Within PET-OMAD-S (machine-learned potential), rhombohedral AlInCdO$_4$ in R3m (-2% uniaxial strain along [0001]) is found to have an energy difference ΔE with respect to the unstrained lattice of 2.912 meV atom⁻¹ and a uniaxial normal stress (compression negative) of -3.790 GPa.